## La2RuZn [Amm2]
r²SCAN results
absorption of a small sphere in water (400 to 700 nm): 15 μm²/μm³
absorption of a small sphere in water (700 to 1350 nm): 4.7 μm²/μm³

## BaAg3Ge [I4mm]
r²SCAN results
absorption of a small sphere in water (400 to 700 nm): 21 μm²/μm³
absorption of a small sphere in water (700 to 1350 nm): 6.3 μm²/μm³